Within ωB97M-V//ωB97X-D3(BJ), Cl⁻ formation from gas-phase MoCl by electron attachment with loss of atomic Mo (remark: not checked against measurements) is found to have a thermodynamic threshold energy at 0 K of 0.26 eV. Within transition-state theory on rev-vdW-DF2//r2SCAN+rVV10, the reaction O-[C6H11]* + HfCl4 → O-HfCl3* + [C6H11]Cl at a full inhibitor layer of 3-hexyne (bound by hexyne + H* → C6H11*; 2.5 per nm²) on amorphous HfO2 surface with an OH density of 6.7 nm⁻² (A = 1.19 nm², P = 10 Pa) (remark: not checked against measurements; from a constrained structure, not a true saddle; one patch of a glass that a learned potential made; the separated products may be too high; with estimated vibrations) is found to have a lg(r_net / s⁻¹) per site, competing pathways excluded, T = 150 °C of -11.0, a lg(r_net / s⁻¹) per site, competing pathways excluded, T = 250 °C of -8.9 and a lg(r_net / s⁻¹) per site, competing pathways excluded, T = 350 °C of -7.5.